A Ga atom (bonded to 4 O; 3.71 Å from the defect) at an O vacancy holding one H (charge +1; as H on metal; the missing O was bonded to 2 In and 1 Ga; nearest metals Ga at 1.8 Å, In at 2.2 Å, In at 3.0 Å, Ga at 3.7 Å and Ga at 3.7 Å) in amorphous form of InGaZnO4 was studied in LAK on r2SCAN geometries (remark: such values missed their lab check; a learned potential made the glass), where its C_Q(⁷¹Ga) equals -9.4 MHz.